Calculated properties

r²SCAN predicts that YBiO4 [I41/amd] (-2.4% biaxial strain in the (001) plane) has a reciprocal of the direction-averaged inverse hole effective mass of 0.777 m0 and a mean in-plane stress (negative in compression) of -5.052 GPa.